DFT results

r2SCAN+rVV10 run on Li2MgSnSe4 (I-42m) finished: shear modulus of elasticity = 15 GPa, Young's modulus E = 39 GPa
r2SCAN run on CsCo3O6 (P6_3/mcm) finished: shear modulus of elasticity = 28 GPa, Young's modulus E = 76 GPa
r2SCAN run on Y5RhSn4 (Cmcm) finished: shear modulus of elasticity = 36 GPa, Young's modulus E = 91 GPa
r2SCAN run on Ge5Te2S8 (I-4) finished: shear modulus of elasticity = 14 GPa, Young's modulus E = 35 GPa